Computed values

With r2SCAN+D3(BJ), we obtain for HfSnSe<sub>3</sub>S [#8] an E<sub>f</sub> of -1.1 eV atom⁻¹. With MACE-MPA-0 (machine-learned potential), we obtain for NbMn<sub>4</sub>In intermetallic [#216] an E<sub>f</sub> of -0.1 eV atom⁻¹. Calculations on IrPd intermetallic [#187] with PET-OMAD-S (machine-learned potential) yield an E<sub>f</sub> of 0.2 eV atom⁻¹. Calculations on AuCuInGaTe<sub>4</sub> [#82] with PET-OMAD-S (machine-learned potential) yield an E<sub>f</sub> of -0.2 eV atom⁻¹. Experiment gives Bi2S3 (orthorhombic, Pnma) a formation enthalpy of -143.1 kJ/mol (298 K). Calculations on bismuth sulfide (Bi<sub>2</sub>S<sub>3</sub>) [#12] with r2SCAN+rVV10 yield an E<sub>f</sub> of -0.5 eV atom⁻¹. Calculations on LaZrSi3 [P63/mmc] with r²SCAN yield an E<sub>f</sub> of -0.7 eV atom⁻¹. Calculations on SrGeSn<sub>2</sub>O<sub>6</sub> [#44] with SevenNet-0+D3(BJ) (machine-learned potential) yield an E<sub>f</sub> of -1.9 eV atom⁻¹. Calculations on Ta<sub>5</sub>NbCN<sub>2</sub> [#156] with r²SCAN yield an E<sub>f</sub> of -0.9 eV atom⁻¹. With SevenNet-0+D3(BJ) (machine-learned potential), we obtain for ThOHI [#166] an E<sub>f</sub> of -2.3 eV atom⁻¹. With PET-OMAD-S (machine-learned potential), we obtain for Al<sub>3</sub>PBiSb [#156] an E<sub>f</sub> of -0.1 eV atom⁻¹. Calculations on Ag2HgSiO4 [Pmn21] with LDA (remark: doubtful: it includes the strain energy of another functional's geometry) yield an E<sub>f</sub> of -1.3 eV atom⁻¹. Calculations on BNbO4 [F-43m] with BEEF-vdW yield an E<sub>f</sub> of -2.5 eV atom⁻¹.